{"formula": "MnCoFe6Pd2Ni2", "sg": "Pm", "case": "2/2 superlattice", "xc": "HSE12", "D(E) averaged from about 0.4 eV below to about 0.4 eV above EF [states/eV per atom]": 0.255, "spin polarisation in the vicinity of the Fermi level [%]": -30.87, "maximum local spin moment [μB]": 3.851}
{"formula": "Ti4Ni3Pt3", "sg": "Amm2", "case": "1/1 superlattice", "xc": "MACE-MPA-0 (machine-learned potential)", "G_VRH [GPa]": 51.13, "Young's modulus E in the Hill approximation [GPa]": 137.8, "maximum phonon frequency at Γ (simulation cell) [1/cm]": 236.3, "Poisson's ratio (Voigt–Reuss–Hill average)": 0.347, "polycrystalline P-wave velocity [km s⁻¹]": 4.477, "vt (polycrystal) [km s⁻¹]": 2.166}